Calculated properties

| formula | space group | case | functional | conduction-band effective mass [m_0] |
|---|---|---|---|---|
| tetragonal ordered Cd0.5Hg0.5SiP2 | I-4, no. 82 | fixed MgHgSi2P4 cell | GGA-PBEsol | 0.31 |
| monoclinic Al6AsP5 | Cm, no. 8 | +2% axial strain in the [001] direction | GGA-PBEsol | 0.32 |
| trigonal UBi2O6 | P-3m1, no. 164 | +3% (0001) biaxial strain | HSE | 3.72 |
| rhombohedral Rb2CaSe2O8 | R-3m, no. 166 | -2.25% (0001) biaxial strain, out-of-plane dimension fixed | GLLB-SC | 0.61 |